{"formula": "GdIn₁₇As₆Se₃₆", "sg": "#1", "xc": "HSE06", "calculated bandgap energy [eV]": 1.14}
{"formula": "GaBrCl", "sg": "#12", "xc": "evGW0", "calculated bandgap energy [eV]": 5.23}
{"formula": "LiCd₂Al₅Te₁₀", "sg": "#82", "xc": "HSE06", "calculated bandgap energy [eV]": 2.62}
{"formula": "InAlO₃", "sg": "#33", "xc": "HSE06", "calculated bandgap energy [eV]": 4.19}